{"compound": "HfZrIr6B", "space_group": "F-43m", "method": "LAK", "remark": "doubtful: it includes the strain energy of another functional's geometry", "ΔH_mix relative to Zr2Ir6B (Fm-3m) and Hf2Ir6B (Fm-3m) [meV/atom]": 0.809}